Calculated properties

## HgAlBr4 (space group P-1)
r2SCAN+rVV10 shifted to the HSE06 gap results
direct absorption onset at α = 1 μm⁻¹: 3.47 eV
theoretical excess of the optical onset over the energy gap: 0.14 eV
direct absorption onset at α = 10 μm⁻¹: 3.50 eV
α<sub>dir</sub>(589 nm): 0.00 per μm
maximum theoretical PV efficiency for a 0.5-micrometer-thick absorber (direct absorption only): 1.4 %

## FeH<sub>2</sub>P<sub>2</sub>O<sub>7</sub> (space group C2/c)
r2SCAN+U shifted to the HSE06 gap results
direct absorption onset at α = 1 μm⁻¹: 5.96 eV
theoretical excess of the optical onset over the energy gap: 1.63 eV
direct absorption onset at α = 10 μm⁻¹: 6.96 eV
α<sub>dir</sub>(589 nm): 0.00 per μm
maximum theoretical PV efficiency for a 0.5-micrometer-thick absorber (direct absorption only): 0.0 %

## YClF<sub>2</sub> (space group Cmcm)
r2SCAN shifted to the HSE06 gap results
direct absorption onset at α = 1 μm⁻¹: 7.06 eV
theoretical excess of the optical onset over the energy gap: 0.52 eV
direct absorption onset at α = 10 μm⁻¹: 7.51 eV
α<sub>dir</sub>(589 nm): 0.00 per μm
maximum theoretical PV efficiency for a 0.5-micrometer-thick absorber (direct absorption only): 0.0 %

## PbLi<sub>2</sub>P<sub>2</sub>O<sub>7</sub> (space group R32)
r2SCAN shifted to the HSE06 gap + spin-orbit coupling results
direct absorption onset at α = 1 μm⁻¹: 5.38 eV
theoretical excess of the optical onset over the energy gap: 0.10 eV
direct absorption onset at α = 10 μm⁻¹: 5.45 eV
α<sub>dir</sub>(589 nm): 0.00 per μm
maximum theoretical PV efficiency for a 0.5-micrometer-thick absorber (direct absorption only): 0.0 %

## SrUO2(TeO3)2 (space group C2/m)
r2SCAN+rVV10 shifted to the HSE06 gap results
direct absorption onset at α = 1 μm⁻¹: 4.53 eV
theoretical excess of the optical onset over the energy gap: 0.39 eV
direct absorption onset at α = 10 μm⁻¹: 4.79 eV
α<sub>dir</sub>(589 nm): 0.00 per μm
maximum theoretical PV efficiency for a 0.5-micrometer-thick absorber (direct absorption only): 0.0 %

## EuSbF8 (space group P21/m)
r2SCAN shifted to the HSE06 gap results
direct absorption onset at α = 1 μm⁻¹: 4.64 eV
theoretical excess of the optical onset over the energy gap: 0.00 eV
direct absorption onset at α = 10 μm⁻¹: 5.89 eV
α<sub>dir</sub>(589 nm): 0.00 per μm
maximum theoretical PV efficiency for a 0.5-micrometer-thick absorber (direct absorption only): 0.0 %

## PdK<sub>3</sub>H<sub>5</sub> (space group P4/mbm)
r2SCAN shifted to the HSE06 gap results
direct absorption onset at α = 1 μm⁻¹: 4.18 eV
theoretical excess of the optical onset over the energy gap: 0.05 eV
direct absorption onset at α = 10 μm⁻¹: 4.73 eV
α<sub>dir</sub>(589 nm): 0.00 per μm
maximum theoretical PV efficiency for a 0.5-micrometer-thick absorber (direct absorption only): 0.0 %

## HgTlBr<sub>3</sub> (space group P2<sub>1</sub>/m)
r2SCAN+rVV10 shifted to the HSE06 gap results
direct absorption onset at α = 1 μm⁻¹: 3.19 eV
theoretical excess of the optical onset over the energy gap: 0.31 eV
direct absorption onset at α = 10 μm⁻¹: 3.50 eV
α<sub>dir</sub>(589 nm): 0.00 per μm
maximum theoretical PV efficiency for a 0.5-micrometer-thick absorber (direct absorption only): 2.7 %

## C<sub>10</sub>H<sub>8</sub>CdN<sub>6</sub>Se<sub>2</sub> (space group P2<sub>1</sub>/c)
r2SCAN+rVV10 shifted to the HSE06 gap results
direct absorption onset at α = 1 μm⁻¹: 3.89 eV
theoretical excess of the optical onset over the energy gap: 0.29 eV
direct absorption onset at α = 10 μm⁻¹: 4.67 eV
α<sub>dir</sub>(589 nm): 0.00 per μm
maximum theoretical PV efficiency for a 0.5-micrometer-thick absorber (direct absorption only): 0.2 %

## Pu<sub>2</sub>RbCl<sub>7</sub> (space group Cmmm)
r2SCAN+rVV10 shifted to the HSE06 gap results
direct absorption onset at α = 1 μm⁻¹: 3.61 eV
theoretical excess of the optical onset over the energy gap: 0.17 eV
direct absorption onset at α = 10 μm⁻¹: 5.59 eV
α<sub>dir</sub>(589 nm): 0.00 per μm
maximum theoretical PV efficiency for a 0.5-micrometer-thick absorber (direct absorption only): 0.7 %

## CrRbP<sub>2</sub>Se<sub>2</sub>S<sub>5</sub> (space group C2)
r2SCAN+rVV10 shifted to the HSE06 gap results
direct absorption onset at α = 1 μm⁻¹: 2.87 eV
theoretical excess of the optical onset over the energy gap: 0.06 eV
direct absorption onset at α = 10 μm⁻¹: 3.15 eV
α<sub>dir</sub>(589 nm): 0.00 per μm
maximum theoretical PV efficiency for a 0.5-micrometer-thick absorber (direct absorption only): 6.2 %

## InCsCl<sub>2</sub> (space group C2/m)
r2SCAN+rVV10 shifted to the HSE06 gap results
direct absorption onset at α = 1 μm⁻¹: 3.50 eV
theoretical excess of the optical onset over the energy gap: 0.08 eV
direct absorption onset at α = 10 μm⁻¹: 3.95 eV
α<sub>dir</sub>(589 nm): 0.00 per μm
maximum theoretical PV efficiency for a 0.5-micrometer-thick absorber (direct absorption only): 1.2 %

## C<sub>15</sub>H<sub>13</sub>IN<sub>2</sub>OS (space group P-1)
r2SCAN+rVV10 shifted to the HSE06 gap results
direct absorption onset at α = 1 μm⁻¹: 3.27 eV
theoretical excess of the optical onset over the energy gap: 0.21 eV
direct absorption onset at α = 10 μm⁻¹: 3.80 eV
α<sub>dir</sub>(589 nm): 0.00 per μm
maximum theoretical PV efficiency for a 0.5-micrometer-thick absorber (direct absorption only): 2.3 %

## MgICl (space group C2/m)
r2SCAN+rVV10 shifted to the HSE06 gap results
direct absorption onset at α = 1 μm⁻¹: 5.09 eV
theoretical excess of the optical onset over the energy gap: 0.35 eV
direct absorption onset at α = 10 μm⁻¹: 5.87 eV
α<sub>dir</sub>(589 nm): 0.00 per μm
maximum theoretical PV efficiency for a 0.5-micrometer-thick absorber (direct absorption only): 0.0 %

## C5H8N6O (space group P-1)
r2SCAN+rVV10 shifted to the HSE06 gap results
direct absorption onset at α = 1 μm⁻¹: 4.23 eV
theoretical excess of the optical onset over the energy gap: 0.07 eV
direct absorption onset at α = 10 μm⁻¹: 4.31 eV
α<sub>dir</sub>(589 nm): 0.00 per μm
maximum theoretical PV efficiency for a 0.5-micrometer-thick absorber (direct absorption only): 0.0 %

## ZnBi<sub>2</sub>F<sub>12</sub> (space group P-1)
r2SCAN+rVV10 shifted to the HSE06 gap results
direct absorption onset at α = 1 μm⁻¹: 4.51 eV
theoretical excess of the optical onset over the energy gap: 0.21 eV
direct absorption onset at α = 10 μm⁻¹: 4.90 eV
α<sub>dir</sub>(589 nm): 0.00 per μm
maximum theoretical PV efficiency for a 0.5-micrometer-thick absorber (direct absorption only): 0.0 %

## C<sub>13</sub>H<sub>15</sub>ClMoO<sub>3</sub> (space group P-1)
r2SCAN+rVV10 shifted to the HSE06 gap results
direct absorption onset at α = 1 μm⁻¹: 3.26 eV
theoretical excess of the optical onset over the energy gap: 0.00 eV
direct absorption onset at α = 10 μm⁻¹: 3.30 eV
α<sub>dir</sub>(589 nm): 0.00 per μm
maximum theoretical PV efficiency for a 0.5-micrometer-thick absorber (direct absorption only): 1.9 %

## TlPO<sub>2</sub>F<sub>2</sub> (space group Cmcm)
r2SCAN+rVV10 shifted to the HSE06 gap results
direct absorption onset at α = 1 μm⁻¹: 5.40 eV
theoretical excess of the optical onset over the energy gap: 0.14 eV
direct absorption onset at α = 10 μm⁻¹: 5.72 eV
α<sub>dir</sub>(589 nm): 0.00 per μm
maximum theoretical PV efficiency for a 0.5-micrometer-thick absorber (direct absorption only): 0.0 %

## TmPO4 (space group I41/amd)
r2SCAN shifted to the HSE06 gap results
remark: 4f levels left out
direct absorption onset at α = 1 μm⁻¹: 8.45 eV
theoretical excess of the optical onset over the energy gap: 0.32 eV
direct absorption onset at α = 10 μm⁻¹: 8.59 eV
α<sub>dir</sub>(589 nm): 0.00 per μm
maximum theoretical PV efficiency for a 0.5-micrometer-thick absorber (direct absorption only): 0.0 %

## UCs<sub>2</sub>SBr<sub>5</sub> (space group I4mm)
r2SCAN+U shifted to the HSE06 gap results
direct absorption onset at α = 1 μm⁻¹: 2.94 eV
theoretical excess of the optical onset over the energy gap: 0.14 eV
direct absorption onset at α = 10 μm⁻¹: 3.59 eV
α<sub>dir</sub>(589 nm): 0.00 per μm
maximum theoretical PV efficiency for a 0.5-micrometer-thick absorber (direct absorption only): 5.2 %

## FrHBr<sub>2</sub> (space group C2/c)
r2SCAN+rVV10 shifted to the HSE06 gap results
direct absorption onset at α = 1 μm⁻¹: 5.66 eV
theoretical excess of the optical onset over the energy gap: 0.16 eV
direct absorption onset at α = 10 μm⁻¹: 6.39 eV
α<sub>dir</sub>(589 nm): 0.00 per μm
maximum theoretical PV efficiency for a 0.5-micrometer-thick absorber (direct absorption only): 0.0 %

## CoSbAsO6 (space group P-31c)
r2SCAN+U shifted to the HSE06 gap results
direct absorption onset at α = 1 μm⁻¹: 4.08 eV
theoretical excess of the optical onset over the energy gap: 0.53 eV
direct absorption onset at α = 10 μm⁻¹: 5.00 eV
α<sub>dir</sub>(589 nm): 0.00 per μm
maximum theoretical PV efficiency for a 0.5-micrometer-thick absorber (direct absorption only): 0.0 %

## YNbO<sub>8</sub>Te<sub>2</sub> (space group Cmce)
r2SCAN shifted to the HSE06 gap results
direct absorption onset at α = 1 μm⁻¹: 4.47 eV
theoretical excess of the optical onset over the energy gap: 0.46 eV
direct absorption onset at α = 10 μm⁻¹: 4.91 eV
α<sub>dir</sub>(589 nm): 0.00 per μm
maximum theoretical PV efficiency for a 0.5-micrometer-thick absorber (direct absorption only): 0.0 %

## TlRbCs<sub>2</sub>I<sub>4</sub> (space group P2/m)
r2SCAN+rVV10 shifted to the HSE06 gap results
direct absorption onset at α = 1 μm⁻¹: 4.36 eV
theoretical excess of the optical onset over the energy gap: 0.14 eV
direct absorption onset at α = 10 μm⁻¹: 4.81 eV
α<sub>dir</sub>(589 nm): 0.00 per μm
maximum theoretical PV efficiency for a 0.5-micrometer-thick absorber (direct absorption only): 0.0 %

## ScLiCl<sub>4</sub> (space group P2/m)
r2SCAN+rVV10 shifted to the HSE06 gap results
direct absorption onset at α = 1 μm⁻¹: 4.64 eV
theoretical excess of the optical onset over the energy gap: 0.12 eV
direct absorption onset at α = 10 μm⁻¹: 5.40 eV
α<sub>dir</sub>(589 nm): 0.00 per μm
maximum theoretical PV efficiency for a 0.5-micrometer-thick absorber (direct absorption only): 0.0 %

## hexagonal Be<sub>3</sub>N<sub>2</sub>
r2SCAN shifted to the HSE06 gap results
direct absorption onset at α = 1 μm⁻¹: 6.16 eV
theoretical excess of the optical onset over the energy gap: 1.52 eV
direct absorption onset at α = 10 μm⁻¹: 6.23 eV
α<sub>dir</sub>(589 nm): 0.00 per μm
maximum theoretical PV efficiency for a 0.5-micrometer-thick absorber (direct absorption only): 0.0 %

## MgSr<sub>2</sub>Se<sub>3</sub> (space group Pnma)
r2SCAN+rVV10 shifted to the HSE06 gap results
direct absorption onset at α = 1 μm⁻¹: 3.54 eV
theoretical excess of the optical onset over the energy gap: 0.44 eV
direct absorption onset at α = 10 μm⁻¹: 4.12 eV
α<sub>dir</sub>(589 nm): 0.00 per μm
maximum theoretical PV efficiency for a 0.5-micrometer-thick absorber (direct absorption only): 1.0 %

## PuHCl<sub>4</sub> (space group P-1)
r2SCAN+rVV10 shifted to the HSE06 gap results
direct absorption onset at α = 1 μm⁻¹: 3.48 eV
theoretical excess of the optical onset over the energy gap: 0.08 eV
direct absorption onset at α = 10 μm⁻¹: 5.90 eV
α<sub>dir</sub>(589 nm): 0.00 per μm
maximum theoretical PV efficiency for a 0.5-micrometer-thick absorber (direct absorption only): 1.3 %

## ClCrLaO4 (space group C2/m)
r2SCAN shifted to the HSE06 gap results
direct absorption onset at α = 1 μm⁻¹: 3.42 eV
theoretical excess of the optical onset over the energy gap: 0.55 eV
direct absorption onset at α = 10 μm⁻¹: 3.68 eV
α<sub>dir</sub>(589 nm): 0.00 per μm
maximum theoretical PV efficiency for a 0.5-micrometer-thick absorber (direct absorption only): 1.8 %

## ordered CuGa<sub>0.5</sub>Al<sub>0.5</sub>O<sub>2</sub> (space group P-3m1)
r2SCAN shifted to the HSE06 gap results
direct absorption onset at α = 1 μm⁻¹: 4.01 eV
theoretical excess of the optical onset over the energy gap: 1.12 eV
direct absorption onset at α = 10 μm⁻¹: 4.13 eV
α<sub>dir</sub>(589 nm): 0.00 per μm
maximum theoretical PV efficiency for a 0.5-micrometer-thick absorber (direct absorption only): 0.0 %

## Mg<sub>2</sub>Rb<sub>3</sub>Br<sub>2</sub>Cl<sub>5</sub> (space group I4/mmm)
r2SCAN+rVV10 shifted to the HSE06 gap results
direct absorption onset at α = 1 μm⁻¹: 5.88 eV
theoretical excess of the optical onset over the energy gap: 0.16 eV
direct absorption onset at α = 10 μm⁻¹: 6.77 eV
α<sub>dir</sub>(589 nm): 0.00 per μm
maximum theoretical PV efficiency for a 0.5-micrometer-thick absorber (direct absorption only): 0.0 %

## Sn<sub>2</sub>TiCsCl<sub>8</sub> (space group P-1)
r2SCAN+U+rVV10 shifted to the HSE06 gap results
direct absorption onset at α = 1 μm⁻¹: 3.01 eV
theoretical excess of the optical onset over the energy gap: 0.14 eV
direct absorption onset at α = 10 μm⁻¹: 4.40 eV
α<sub>dir</sub>(589 nm): 0.00 per μm
maximum theoretical PV efficiency for a 0.5-micrometer-thick absorber (direct absorption only): 2.0 %